Task: estimate the r2SCAN + Landauer transport result for the stacking fault on (0 0 1) with displacement vector 1/4[1 1 0] in C54 TiSi2 (cell setting with a < b < c) (remark: this method missed its lab check on pure metals' clean boundaries).
Answer: area-specific resistance 0.929 fΩ m², R̄ 33.2 % and area-normalised Landauer conductance, G/A 0.3579 ×10¹⁵ S/m²

Q: What does r2SCAN + Landauer transport give for the Σ17 (410)[001] symmetric tilt grain boundary in fcc Rh (remark: this method missed its lab check; may not be converged)?
A: The area-specific resistance is 0.406 fΩ m², the R̄ is 49.0 % and the area-normalised Landauer conductance, G/A is 1.208 ×10¹⁵ S/m².

Task: estimate the PBEsol + Landauer transport result for the θ-CuAl2(110)/F (3.3 nm⁻²)/θ-CuAl2(110) junction with Al termination below and Al2 termination above (layers listed bottom to top, close-packed directions aligned) (remark: the same calculation in r2SCAN missed its lab check on sharp joins of pure metals; an idealized interface).
Answer: area-specific resistance 0.320 fΩ m², R̄ 22.8 % and area-normalised Landauer conductance, G/A 0.7126 ×10¹⁵ S/m²

Task: estimate the r2SCAN + Landauer transport result for the Mo2N (fcc metal with ordered N in half of its octahedral holes)(001) / fcc Ir(111) junction (listed bottom to top, common cell with 6:17 surface unit cells, peak strain 1.6%, successive crystals' close-packed directions rotated 4°) (remark: this method missed its lab check on sharp joins of pure metals; an idealized interface; may not be converged; it has moments that may be an artifact; a lower structure may exist).
Answer: area-specific resistance 2.36 fΩ m², mode-averaged reflection probability of electrons injected from the bottom Mo2N electrode 57.7 %, average reflection probability R for electrons incident from the upper Ir side 84.2 % and area-normalised Landauer conductance, G/A 0.3005 ×10¹⁵ S/m²

Q: What does r2SCAN + Landauer transport give for the fcc iridium (111) junction containing 12.1 sulfur atoms per square nanometre at the interface (bottom layer named first, in-plane close-packed rows parallel, upper lead aligned with lower lead) (remark: this method missed its lab check on sharp joins of pure metals; an idealized interface)?
A: The area-specific resistance is 0.873 fΩ m², the R̄ is 62.3 % and the area-normalised Landauer conductance, G/A is 0.7141 ×10¹⁵ S/m².

Q: What does PBEsol + Landauer transport give for the fcc Al(111) / CsCl-type NiAl(110) junction (listed from the bottom up, matched at 10:6 surface cells, strained by up to 0.7%, each crystal's close-packed rows turned from the last one's by 19°) (remark: the same calculation in r2SCAN missed its lab check on sharp joins of pure metals; an idealized interface)?
A: The area-specific resistance is 0.546 fΩ m², the electron reflection coefficient R (mean), bottom Al side incidence is 50.1 %, the ⟨R⟩ from the top NiAl side is 29.9 % and the area-normalised Landauer conductance, G/A is 0.7323 ×10¹⁵ S/m².

Q: What does PBEsol + Landauer transport give for the Σ37 (43-70)[0001] symmetric tilt grain boundary in hcp Ru (remark: the same calculation in r2SCAN missed its lab check; may depend on the cell's size; the boundary changed form in its last relaxation)?
A: The area-specific resistance is 0.305 fΩ m², the R̄ is 30.9 % and the area-normalised Landauer conductance, G/A is 1.014 ×10¹⁵ S/m².

Task: estimate the LAK + Landauer transport result for the Re(0001)/Ru(0001) heterojunction (both hcp) (bottom-up layer order, up to 1% applied strain, close-packed rows parallel) (remark: the same calculation in r2SCAN missed its lab check; an idealized interface; may not be converged).
Answer: area-specific resistance 0.519 fΩ m², electron reflection coefficient R (mean), bottom Re side incidence 42.2 %, average reflection probability R for electrons incident from the upper Ru side 48.2 % and area-normalised Landauer conductance, G/A 0.8713 ×10¹⁵ S/m²

Q: What does LAK + Landauer transport give for the Σ5 (210)[001] symmetric tilt grain boundary in fluorite NiSi2 (remark: the same calculation in r2SCAN missed its lab check on pure metals' clean boundaries; a lower structure may exist)?
A: The area-specific resistance is 4.74 fΩ m², the R̄ is 70.9 % and the area-normalised Landauer conductance, G/A is 0.1496 ×10¹⁵ S/m².

Task: estimate the r2SCAN + Landauer transport result for the hcp Ru(0001) / ~10 Å melt-quenched W2B / hcp Ru(0001) junction (lowest-E of 3 small models, layers in order from the bottom up, parallel close-packed rows) (remark: this method missed its lab check on sharp joins of pure metals; a learned potential made the glass; the film has reacted with the leads).
Answer: area-specific resistance 2.32 fΩ m², R̄ 79.7 % and area-normalised Landauer conductance, G/A 0.3440 ×10¹⁵ S/m²

Task: estimate the LAK + Landauer transport result for the hcp Ru(0001) / D019 Al3Y(0001) junction (listed from the bottom up, matched at 16:3 surface cells, strained by up to 0.4%, each crystal's close-packed rows turned from the last one's by 30°) (remark: the same calculation in r2SCAN missed its lab check on sharp joins of pure metals; an idealized interface).
Answer: area-specific resistance 1.73 fΩ m², electron reflection coefficient R (mean), bottom Ru side incidence 79.3 %, ⟨R⟩ from the top Al3Y side 39.6 % and area-normalised Landauer conductance, G/A 0.3440 ×10¹⁵ S/m²

Q: What does PBEsol + Landauer transport give for the Σ19 (532)[-111] symmetric tilt grain boundary in CsCl-type NiAl (remark: the same calculation in r2SCAN missed its lab check on pure metals' clean boundaries; may depend on the cell's size)?
A: The area-specific resistance is 0.491 fΩ m², the R̄ is 34.0 % and the area-normalised Landauer conductance, G/A is 0.6932 ×10¹⁵ S/m².